Cu2MoCl6 [#146], sheet, number of layers: 1 | HSE06+D3(BJ) | total magnetic moment per atom: 0.22 μ_B/atom
(111) Tl2ReCl6 surface [#225], 5.6 Å thin film | BLYP (remark: not the ground state) | total magnetic moment per atom: 0.33 μ_B/atom
(101) YMn2Ga4 surface [#139], 4.0 Å thin film | GGA-PBEsol | total magnetic moment per atom: 1.00 μ_B/atom
(111) Co8N surface [#225], 4.1 Å thin film | r²SCAN | total magnetic moment per atom: 1.68 μ_B/atom
Hf3Zr2MnGaSb2 [#38] | r²SCAN | total magnetic moment per atom: 0.38 μ_B/atom
Fe4Ir4Mn4AlGa3 [#215] | HSE | total magnetic moment per atom: 1.95 μ_B/atom
(100) Sr2RuCuO6 surface [#87], 5.2 Å thin film | GGA-PBEsol | total magnetic moment per atom: 0.10 μ_B/atom
(110) VCrMnSi surface [#216], 8.0 Å thin film | LDA (remark: doubtful) | total magnetic moment per atom: 0.55 μ_B/atom
NbNi8 [I4/mmm], (100) surface, 15.0 Å film | HSE | total magnetic moment per atom: 0.47 μ_B/atom
LaVOSe2 [#12] | HSE | total magnetic moment per atom: 0.40 μ_B/atom
(010) MnPt2Zn8 surface [#71], 10.5 Å thin film | HSE (remark: not the ground state) | total magnetic moment per atom: 0.39 μ_B/atom
(100) CuTa2O6 surface [#2], 14.6 Å thin film | GGA-PBEsol (remark: not the ground state) | total magnetic moment per atom: 0.11 μ_B/atom
ZnMoF6 [R-3], (11-20) surface, 13.0 Å film | HSE12s | total magnetic moment per atom: 0.25 μ_B/atom
CoCu6 [#166] | r²SCAN | total magnetic moment per atom: 0.26 μ_B/atom
UAl3 [Pm-3m], (111) surface, 12.2 Å film | PBEsol+SOC (remark: not the ground state; doubtful) | total magnetic moment per atom: 0.41 μ_B/atom
Rh3Ni [Fmmm] | r²SCAN | total magnetic moment per atom: 0.44 μ_B/atom
(100) LaCoPO surface [#129], 3.9 Å thin film | GGA-PBEsol | total magnetic moment per atom: 0.00 μ_B/atom
(11-20) CrTi2MoN4 surface [#156], 5.6 Å thin film | HISS | total magnetic moment per atom: 0.25 μ_B/atom
TiNbO4 [#51] | r2SCAN+D3(BJ) | total magnetic moment per atom: 0.16 μ_B/atom
SmAsTe [#62] | GGA-PBEsol | total magnetic moment per atom: 1.75 μ_B/atom
Ni2Cu3Ag3Al2 [#6] | PBEsol+SOC | total magnetic moment per atom: 0.04 μ_B/atom
NpOI [#129], sheet, number of layers: 1 | LDA+U | total magnetic moment per atom: 1.33 μ_B/atom
ScVO3 [#148] | LDA | total magnetic moment per atom: 0.40 μ_B/atom
U2Ir2Sn [P4/mbm] | HSEsol | total magnetic moment per atom: 0.85 μ_B/atom
Mn2AlSi, (100) film, about 8 Å thick (on the ordered crystal's own axes), with Ga for the outermost Al | GGA-PBEsol | total magnetic moment per atom: 1.24 μ_B/atom
(100) CuNb2O6 surface [#2], 3.6 Å thin film | HSE (remark: not the ground state) | total magnetic moment per atom: 0.11 μ_B/atom
(101) Co2Al3 surface [#139], 8.6 Å thin film | GGA-PBEsol | total magnetic moment per atom: 0.22 μ_B/atom
ZrV2SnSe8 [#5] | r2SCAN+D3(BJ) | total magnetic moment per atom: 0.18 μ_B/atom
Mg2MnGaN4 [Pmn21] | MS1 | total magnetic moment per atom: 0.25 μ_B/atom
Co2Ni7 [#162] | HSE12 | total magnetic moment per atom: 1.13 μ_B/atom
(110) MgMnF4 surface [#15], 9.2 Å thin film | r²SCAN | total magnetic moment per atom: 0.83 μ_B/atom
(11-20) CdCo2F6 surface [#162], 10.3 Å thin film | HSE | total magnetic moment per atom: 0.67 μ_B/atom